First-principles data

crystal & space group & system & method & remark & result \\
\hline
AlOCl & #59 & conduction electrons & r2SCAN + SOC & - & S at carrier concentration 1e+18 cm⁻³ and T = 900 K -520 uV/K; S at carrier concentration 1e+19 cm⁻³ and T = 900 K -323 uV/K; S at carrier concentration 1e+20 cm⁻³ and T = 900 K -144 uV/K \\
CuInS2 & Pna21 & holes & r2SCAN + SOC & The undoped crystal's own electrons and holes change the coefficient by 10 μV/K or more up to 10¹⁹ per cm³ at 600 K and up to 10²⁰ at 900 K, and the second set's often at heavier doping and lower temperature too. Those values, of which some even have their sign reversed, hang on the gap, and on giving electrons and holes the same relaxation time. r2SCAN usually makes a gap too narrow. HSE06 gives these bands a gap of 1.21 eV & S at carrier concentration 1e+18 cm⁻³ and T = 900 K -176 uV/K; S at carrier concentration 1e+19 cm⁻³ and T = 900 K 17 uV/K; S at carrier concentration 1e+20 cm⁻³ and T = 900 K 337 uV/K; S at carrier concentration 1e+21 cm⁻³ and T = 900 K 168 uV/K \\
KPO2F2 & Pnma & holes & HSE06 + SOC & The holes are so heavy that they may hop rather than move in bands, which the calculation assumes & S at carrier concentration 1e+18 cm⁻³ and T = 900 K 826 uV/K; S at carrier concentration 1e+19 cm⁻³ and T = 900 K 628 uV/K; S at carrier concentration 1e+20 cm⁻³ and T = 900 K 429 uV/K; S at carrier concentration 1e+21 cm⁻³ and T = 900 K 228 uV/K \\
Ba$_{2}$PtZrO$_{6}$ & #225 & holes & r2SCAN + SOC & - & S at carrier concentration 1e+18 cm⁻³ and T = 900 K 815 uV/K; S at carrier concentration 1e+19 cm⁻³ and T = 900 K 616 uV/K; S at carrier concentration 1e+20 cm⁻³ and T = 900 K 418 uV/K; S at carrier concentration 1e+21 cm⁻³ and T = 900 K 221 uV/K \\
ZrP$_{2}$O$_{7}$ & #58 & conduction electrons & HSE06 + SOC & - & S at carrier concentration 1e+18 cm⁻³ and T = 900 K -671 uV/K; S at carrier concentration 1e+19 cm⁻³ and T = 900 K -474 uV/K; S at carrier concentration 1e+20 cm⁻³ and T = 900 K -285 uV/K; S at carrier concentration 1e+21 cm⁻³ and T = 900 K -144 uV/K \\
HfNb(PO4)3 & R3c & electrons & HSE06 + SOC & - & S at carrier concentration 1e+18 cm⁻³ and T = 900 K -779 uV/K; S at carrier concentration 1e+19 cm⁻³ and T = 900 K -581 uV/K; S at carrier concentration 1e+20 cm⁻³ and T = 900 K -382 uV/K; S at carrier concentration 1e+21 cm⁻³ and T = 900 K -180 uV/K \\
PtSnSe$_{4}$ & #12 & holes & r2SCAN + SOC & The undoped crystal's own electrons and holes change the coefficient by 10 μV/K or more up to 10¹⁹ per cm³ at 900 K, and the second set's often at heavier doping and lower temperature too. Those values hang on the gap, and on giving electrons and holes the same relaxation time. r2SCAN usually makes a gap too narrow. HSE06 gives these bands a gap of 0.99 eV & S at carrier concentration 1e+18 cm⁻³ and T = 900 K 170 uV/K; S at carrier concentration 1e+19 cm⁻³ and T = 900 K 357 uV/K; S at carrier concentration 1e+20 cm⁻³ and T = 900 K 203 uV/K; S at carrier concentration 1e+21 cm⁻³ and T = 900 K 89 uV/K \\
Ba$_{2}$InGaS$_{5}$ & #36 & holes & HSE06 + SOC & - & S at carrier concentration 1e+18 cm⁻³ and T = 900 K 729 uV/K; S at carrier concentration 1e+19 cm⁻³ and T = 900 K 531 uV/K; S at carrier concentration 1e+20 cm⁻³ and T = 900 K 336 uV/K; S at carrier concentration 1e+21 cm⁻³ and T = 900 K 160 uV/K \\
Ba2As6O11 & P1 & electrons & r2SCAN + SOC & - & S at carrier concentration 1e+18 cm⁻³ and T = 900 K -758 uV/K; S at carrier concentration 1e+19 cm⁻³ and T = 900 K -559 uV/K; S at carrier concentration 1e+20 cm⁻³ and T = 900 K -360 uV/K; S at carrier concentration 1e+21 cm⁻³ and T = 900 K -157 uV/K \\
wurtzite MgTe & - & holes & HSE06 + SOC & - & S at carrier concentration 1e+18 cm⁻³ and T = 900 K 690 uV/K; S at carrier concentration 1e+19 cm⁻³ and T = 900 K 492 uV/K; S at carrier concentration 1e+20 cm⁻³ and T = 900 K 296 uV/K; S at carrier concentration 1e+21 cm⁻³ and T = 900 K 122 uV/K \\
NaHF$_{2}$ & #166 & holes & HSE06 + SOC & - & S at carrier concentration 1e+18 cm⁻³ and T = 900 K 923 uV/K; S at carrier concentration 1e+19 cm⁻³ and T = 900 K 725 uV/K; S at carrier concentration 1e+20 cm⁻³ and T = 900 K 527 uV/K; S at carrier concentration 1e+21 cm⁻³ and T = 900 K 329 uV/K \\
plattnerite (PbO$_{2}$) & - & conduction electrons & r2SCAN + SOC & The undoped crystal's own electrons and holes change the coefficient by 10 μV/K or more up to 10²⁰ per cm³ at 300 K, up to 10²⁰ at 600 K and up to 10²⁰ at 900 K, and the second set's often at heavier doping and lower temperature too. Those values hang on the overlap, and on giving electrons and holes the same relaxation time. r2SCAN can close a real gap. HSE06 gives these bands a gap of 0.07 eV & S at carrier concentration 1e+18 cm⁻³ and T = 900 K -20 uV/K; S at carrier concentration 1e+19 cm⁻³ and T = 900 K -21 uV/K; S at carrier concentration 1e+20 cm⁻³ and T = 900 K -33 uV/K \\